Computed values

TiNi$_{2}$Rh in P4/mmm; r2SCAN meta-GGA; zz component of the Ti electric-field-gradient tensor in its principal axis system 0.77 ×10²¹ V/m²; electric field gradient asymmetry η at the titanium nucleus 0.00; Ti quadrupolar coupling constant C$_{Q}$ (absolute value) 4.61 MHz; highest Ti NQR frequency 0.988 MHz; zz component of the Ni electric-field-gradient tensor in its principal axis system 2.33 ×10²¹ V/m²; electric field gradient asymmetry η at the nickel nucleus 0.14
MgTiSn(PO$_{4}$)$_{3}$ in R3c; r2SCAN+U; zz component of the Mg electric-field-gradient tensor in its principal axis system -0.85 ×10²¹ V/m²; electric field gradient asymmetry η at the magnesium nucleus 0.00; Mg quadrupolar coupling constant C$_{Q}$ (absolute value) 4.09 MHz; highest Mg NQR frequency 1.23 MHz; zz component of the Ti electric-field-gradient tensor in its principal axis system -9.21 ×10²¹ V/m²; electric field gradient asymmetry η at the titanium nucleus 0.00
C$_{9}$H$_{11}$Br$_{2}$NO$_{2}$ in P$\bar{1}$; r2SCAN+rVV10; zz component of the N electric-field-gradient tensor in its principal axis system -9.70 ×10²¹ V/m²; electric field gradient asymmetry η at the nitrogen nucleus 0.03; N quadrupolar coupling constant C$_{Q}$ (absolute value) 4.79 MHz; highest N NQR frequency 3.63 MHz
SrAuZn11 in C2/m; r2SCAN meta-GGA; zz component of the Sr electric-field-gradient tensor in its principal axis system 1.99 ×10²¹ V/m²; electric field gradient asymmetry η at the strontium nucleus 0.97; Sr quadrupolar coupling constant C$_{Q}$ (absolute value) 14.7 MHz; highest Sr NQR frequency 2.25 MHz
Sn$_{3}$TeSe$_{6}$ in P2$_{1}$/m; r2SCAN+rVV10; zz component of the Te electric-field-gradient tensor in its principal axis system -8.28 ×10²¹ V/m²; electric field gradient asymmetry η at the tellurium nucleus 0.41
Sc3Ru3AlGe2 in P-62m; r2SCAN meta-GGA; zz component of the Ge electric-field-gradient tensor in its principal axis system 10.5 ×10²¹ V/m²; electric field gradient asymmetry η at the germanium nucleus 0.00; Ge quadrupolar coupling constant C$_{Q}$ (absolute value) 50.0 MHz; highest Ge NQR frequency 8.33 MHz
TlAmS$_{2}$ in R$\bar{3}$m; r2SCAN+rVV10; zz component of the Tl electric-field-gradient tensor in its principal axis system -5.80 ×10²¹ V/m²; electric field gradient asymmetry η at the thallium nucleus 0.00; zz component of the S electric-field-gradient tensor in its principal axis system 2.43 ×10²¹ V/m²; electric field gradient asymmetry η at the sulfur nucleus 0.00; S quadrupolar coupling constant C$_{Q}$ (absolute value) 4.08 MHz; highest S NQR frequency 2.04 MHz
CoNi2 in C2/m; r2SCAN meta-GGA; zz component of the Co electric-field-gradient tensor in its principal axis system -1.48 ×10²¹ V/m²; electric field gradient asymmetry η at the cobalt nucleus 0.89; Co quadrupolar coupling constant C$_{Q}$ (absolute value) 15.0 MHz; highest Co NQR frequency 2.95 MHz
Fe$_{3}$Co$_{4}$Ga in P4/mmm; r2SCAN meta-GGA; zz component of the Co electric-field-gradient tensor in its principal axis system 0.08 ×10²¹ V/m²; electric field gradient asymmetry η at the cobalt nucleus 0.06; Co quadrupolar coupling constant C$_{Q}$ (absolute value) 0.770 MHz; highest Co NQR frequency 0.165 MHz; zz component of the Ga electric-field-gradient tensor in its principal axis system 0.28 ×10²¹ V/m²; electric field gradient asymmetry η at the gallium nucleus 0.00
Nb2Co2InBi in I-42d; r2SCAN meta-GGA; zz component of the Nb electric-field-gradient tensor in its principal axis system -3.08 ×10²¹ V/m²; electric field gradient asymmetry η at the niobium nucleus 0.98; Nb quadrupolar coupling constant C$_{Q}$ (absolute value) 23.8 MHz; highest Nb NQR frequency 3.64 MHz; zz component of the Co electric-field-gradient tensor in its principal axis system 2.57 ×10²¹ V/m²; electric field gradient asymmetry η at the cobalt nucleus 0.93
Ca2CuSi in Amm2; r2SCAN meta-GGA; zz component of the Cu electric-field-gradient tensor in its principal axis system -6.93 ×10²¹ V/m²; electric field gradient asymmetry η at the copper nucleus 0.42; Cu quadrupolar coupling constant C$_{Q}$ (absolute value) 36.9 MHz; highest Cu NQR frequency 19.0 MHz; zz component of the Si electric-field-gradient tensor in its principal axis system 2.63 ×10²¹ V/m²; electric field gradient asymmetry η at the silicon nucleus 0.28
SrInSi in C2/m; r2SCAN meta-GGA; zz component of the Sr electric-field-gradient tensor in its principal axis system 1.57 ×10²¹ V/m²; electric field gradient asymmetry η at the strontium nucleus 0.42; Sr quadrupolar coupling constant C$_{Q}$ (absolute value) 11.5 MHz; highest Sr NQR frequency 1.90 MHz; zz component of the In electric-field-gradient tensor in its principal axis system 7.62 ×10²¹ V/m²; electric field gradient asymmetry η at the indium nucleus 0.12
Mg2PdCu in P4/mmm; r2SCAN meta-GGA; zz component of the Mg electric-field-gradient tensor in its principal axis system -0.55 ×10²¹ V/m²; electric field gradient asymmetry η at the magnesium nucleus 0.65; Mg quadrupolar coupling constant C$_{Q}$ (absolute value) 2.67 MHz; highest Mg NQR frequency 0.748 MHz; zz component of the Pd electric-field-gradient tensor in its principal axis system -2.72 ×10²¹ V/m²; electric field gradient asymmetry η at the palladium nucleus 0.00
MgAgInGa in R3m; r2SCAN meta-GGA; zz component of the Mg electric-field-gradient tensor in its principal axis system -0.43 ×10²¹ V/m²; electric field gradient asymmetry η at the magnesium nucleus 0.01; Mg quadrupolar coupling constant C$_{Q}$ (absolute value) 2.07 MHz; highest Mg NQR frequency 0.622 MHz; zz component of the Ag electric-field-gradient tensor in its principal axis system 2.90 ×10²¹ V/m²; electric field gradient asymmetry η at the silver nucleus 0.01
Ti$_{4}$GaC$_{2}$ in Cmcm; r2SCAN meta-GGA; zz component of the Ga electric-field-gradient tensor in its principal axis system 4.22 ×10²¹ V/m²; electric field gradient asymmetry η at the gallium nucleus 0.22; Ga quadrupolar coupling constant C$_{Q}$ (absolute value) 17.4 MHz; highest Ga NQR frequency 8.79 MHz; zz component of the C electric-field-gradient tensor in its principal axis system 0.35 ×10²¹ V/m²; electric field gradient asymmetry η at the carbon nucleus 0.56
Ca$_{2}$NiIO$_{6}$ in P2$_{1}$/c; r2SCAN+U; zz component of the Ca electric-field-gradient tensor in its principal axis system -2.35 ×10²¹ V/m²; electric field gradient asymmetry η at the calcium nucleus 0.26; Ca quadrupolar coupling constant C$_{Q}$ (absolute value) 2.31 MHz; highest Ca NQR frequency 0.492 MHz; zz component of the Ni electric-field-gradient tensor in its principal axis system -0.62 ×10²¹ V/m²; electric field gradient asymmetry η at the nickel nucleus 0.53
CdAl2SiO6 in C2/c; r2SCAN meta-GGA; zz component of the Cd electric-field-gradient tensor in its principal axis system 9.94 ×10²¹ V/m²; electric field gradient asymmetry η at the cadmium nucleus 1; zz component of the Al electric-field-gradient tensor in its principal axis system -1.31 ×10²¹ V/m²; electric field gradient asymmetry η at the aluminum nucleus 0.90; Al quadrupolar coupling constant C$_{Q}$ (absolute value) 4.66 MHz; highest Al NQR frequency 1.25 MHz
Sr$_{2}$Pt$_{4}$Ga$_{3}$Ge in P$\bar{4}$m2; r2SCAN meta-GGA; zz component of the Sr electric-field-gradient tensor in its principal axis system 0.88 ×10²¹ V/m²; electric field gradient asymmetry η at the strontium nucleus 0.47; Sr quadrupolar coupling constant C$_{Q}$ (absolute value) 6.48 MHz; highest Sr NQR frequency 1.06 MHz; zz component of the Ge electric-field-gradient tensor in its principal axis system -4.47 ×10²¹ V/m²; electric field gradient asymmetry η at the germanium nucleus 0.00
La$_{2}$Ga$_{3}$ in Cmce; r2SCAN meta-GGA; zz component of the La electric-field-gradient tensor in its principal axis system -3.71 ×10²¹ V/m²; electric field gradient asymmetry η at the lanthanum nucleus 0.03; La quadrupolar coupling constant C$_{Q}$ (absolute value) 18.5 MHz; highest La NQR frequency 3.96 MHz
TeSeF in P-1; r2SCAN+rVV10; zz component of the Te electric-field-gradient tensor in its principal axis system -47.2 ×10²¹ V/m²; electric field gradient asymmetry η at the tellurium nucleus 0.92; zz component of the Se electric-field-gradient tensor in its principal axis system 30.5 ×10²¹ V/m²; electric field gradient asymmetry η at the selenium nucleus 0.79; zz component of the F electric-field-gradient tensor in its principal axis system 9.36 ×10²¹ V/m²; electric field gradient asymmetry η at the fluorine nucleus 0.49
BaRhAuP in P4/nmm; r2SCAN meta-GGA; zz component of the P electric-field-gradient tensor in its principal axis system -2.71 ×10²¹ V/m²; electric field gradient asymmetry η at the phosphorus nucleus 0.00
Ba$_{6}$ZnAl in I4/mmm; r2SCAN meta-GGA; zz component of the Zn electric-field-gradient tensor in its principal axis system -0.24 ×10²¹ V/m²; electric field gradient asymmetry η at the zinc nucleus 0.00; Zn quadrupolar coupling constant C$_{Q}$ (absolute value) 0.707 MHz; highest Zn NQR frequency 0.212 MHz; zz component of the Al electric-field-gradient tensor in its principal axis system 0.38 ×10²¹ V/m²; electric field gradient asymmetry η at the aluminum nucleus 0.00
Y$_{3}$PtIn$_{3}$Ge$_{2}$ in P$\bar{6}$2m; r2SCAN meta-GGA; zz component of the Y electric-field-gradient tensor in its principal axis system 0.95 ×10²¹ V/m²; electric field gradient asymmetry η at the yttrium nucleus 0.42; zz component of the In electric-field-gradient tensor in its principal axis system -11.0 ×10²¹ V/m²; electric field gradient asymmetry η at the indium nucleus 0.12; In quadrupolar coupling constant C$_{Q}$ (absolute value) 206 MHz; highest In NQR frequency 34.3 MHz
CsAgBr$_{2}$ in P4/nmm; r2SCAN+rVV10; zz component of the Cs electric-field-gradient tensor in its principal axis system -0.35 ×10²¹ V/m²; electric field gradient asymmetry η at the cesium nucleus 0.00; Cs quadrupolar coupling constant C$_{Q}$ (absolute value) 0.029 MHz; highest Cs NQR frequency 0.006 MHz; zz component of the Ag electric-field-gradient tensor in its principal axis system -2.47 ×10²¹ V/m²; electric field gradient asymmetry η at the silver nucleus 0.00
PtGeS$_{4}$ in C2/m; r2SCAN+rVV10; zz component of the Ge electric-field-gradient tensor in its principal axis system -3.15 ×10²¹ V/m²; electric field gradient asymmetry η at the germanium nucleus 0.67; Ge quadrupolar coupling constant C$_{Q}$ (absolute value) 14.9 MHz; highest Ge NQR frequency 2.39 MHz
SrMg4Ga2 in Cmmm; r2SCAN meta-GGA; zz component of the Sr electric-field-gradient tensor in its principal axis system 2.19 ×10²¹ V/m²; electric field gradient asymmetry η at the strontium nucleus 0.08; Sr quadrupolar coupling constant C$_{Q}$ (absolute value) 16.2 MHz; highest Sr NQR frequency 2.69 MHz; zz component of the Ga electric-field-gradient tensor in its principal axis system 1.73 ×10²¹ V/m²; electric field gradient asymmetry η at the gallium nucleus 0.13
Ag$_{3}$FeBr$_{2}$F$_{6}$ in C2; r2SCAN+U; zz component of the Fe electric-field-gradient tensor in its principal axis system 1.93 ×10²¹ V/m²; electric field gradient asymmetry η at the iron nucleus 0.36; zz component of the Br electric-field-gradient tensor in its principal axis system 21.4 ×10²¹ V/m²; electric field gradient asymmetry η at the bromine nucleus 0.86; Br quadrupolar coupling constant C$_{Q}$ (absolute value) 160 MHz; highest Br NQR frequency 89.1 MHz